DFT results

SCAN gives ordered ScTe0.5S0.5 (space group P63/mmc, hexagonal) (-3.6% biaxial strain parallel to (0001), zero out-of-plane strain) a density of states within about 0.2 eV of the Fermi energy of 0.279 states/eV per atom, an E(ε) − E(0) of 36.04 meV atom⁻¹ and a half-trace of the in-plane stress tensor (compression negative) of -7.517 GPa.